With r²SCAN, with independent particles, we obtain for orthorhombic FeB4 a film extinction coefficient at 365 nm of 1.77 and a real part of the film's complex refractive index at 365 nm of 3.30.

With r²SCAN, we obtain for the (110) surface of La2SnTe (space group P4/mmm) a specific surface energy of 0.54 J/m².

Calculations on AlCrP2O2N4 (space group P-1) (temperature: 300, grain: 20) with Boltzmann equation in r²SCAN (remark: without scattering by spins) yield a mean κ_lat at T = 300 K obtained by solving the phonon Boltzmann equation with r2SCAN force constants of 57.55 W m-1 K-1, a lowest directional κL at 300 K (r2SCAN, phonon BTE) of 43.65 W m-1 K-1, a r2SCAN Boltzmann-transport lattice thermal conductivity anisotropy (highest/lowest direction) at 300 K of 1.62 and an average lattice thermal conductivity at 300 K for a grain size of 20 nm (r2SCAN) of 11.5 W m-1 K-1.

With r²SCAN+rVV10, we obtain for NaInSeS (space group P3m1) a crystal density of 4.63 g/cm^3 and a cohesive energy Ec of 3.43 eV/atom.

Calculations on Cd4Sb3As (space group P2_1) (temperature: 600, bands: hse06, carriers: electrons, doping: 19) with strained cells' stresses (r²SCAN+rVV10) yield an input longitudinal modulus for the AMSET calculation of 82 GPa.

Calculations on RbPrZnS3 (space group Pnma) with HSE yield a maximum phonon frequency ω_max at Γ (HSE06, no NAC) of 322 cm^-1, a maximum IR mode intensity calculated with HSE06 of 403 km/mol per formula unit, a total IR intensity per unit volume (HSE06) of 11.89 km/mol per Å³ and a relative contribution of the most intense peak to the total infrared intensity at the HSE06 level of 22 %.

Calculations on Sc2SbSe (space group R-3m) (spin-orbit: if heavy) with Ziman's formula (on r²SCAN's electron-phonon coupling, with PBEsol's spin-orbit correction) yield a (1/ρ)(dρ/dT) of the phonon-limited resistivity at 300 K in r2SCAN with any SOC correction of 0.364 % per K.

Calculations on Na3Cu3SeS2 (space group Cmcm) (gap: HSE06, wavelength: 589, thickness: 500) with r²SCAN with spin-orbit coupling, by independent particles and with the shift to HSE06's gap yield a polarization anisotropy of the absorption onset with spin-orbit coupling of 2.51 eV, an α at 589 nm with spin–orbit interaction of 5.69 per μm, an upper limit of solar power conversion efficiency (PCE) for a 500 nm film with SOC included of 31.7 % and a high-frequency dielectric constant in the independent-particle approximation with spin-orbit coupling of 5.99.

Calculations on BaZnF4 (space group P2_1/c) with r²SCAN yield a K0 of 65 GPa.

With r²SCAN, we obtain for Mg3NbN3F (space group Pm-3m) a shear elastic modulus of 137 GPa and a Young's modulus E of 333 GPa.

With phonons alone in PBEsol, with the spins held in order, at 300 K, we obtain for FeNi7 (space group Fm-3m) a resistivity due to electron-phonon scattering at 300 K of 2.03 μΩ cm and an electronic mean free path ℓ (300 K, phonon scattering only) of 66.4 nm.

With r²SCAN+DMFT at 600 K with a fixed double counting, we obtain for ScCo4Cd (space group F-43m) (double counting: fixed, bands: r2scan, kelvin: 600) (remark: with mostly assumed scattering) an electronic thermal conductivity κe in the paramagnetic state at 600 K from DMFT of 20.6 W m-1 K-1.

Calculations on Li2LuScCO2 (space group P2_1/m) with r²SCAN yield an ε(0) of 43.8.

With the Bethe-Salpeter equation (on r²SCAN's bands, from G0W0's gap), we obtain for Ca3Ge2Cl12 (space group C2/m) (gap: G0W0) a calculated excitation energy of the lowest bright exciton (using the G0W0 quasiparticle gap) of 4.85 eV.

With r²SCAN, we obtain for La6YS8 (space group Fm-3m) a λ⟨ω²⟩ of 103 meV² and a r2SCAN logarithmically averaged phonon energy ħω_log of 16.2 meV.

Calculations on K3Na2AlGe2S8 (space group P-1) with HSE yield a calculated energy gap of 3.75 eV.